We ran HSE06+D3(BJ) on Ta substituting for W (site 2 of 2) in Nb2W2S7Te [P3m1] (1 in 6) and found that its substitution energy is -1.17 eV.
When a manganese-for-lead substitution ($\mathrm{Mn_{Pb}}$) (3-fold site) in Pb$_3$O$_4$ [P4$_2$/mbc] (1 of 12 replaced) is calculated with r2SCAN, the substitution energy is -0.37 eV.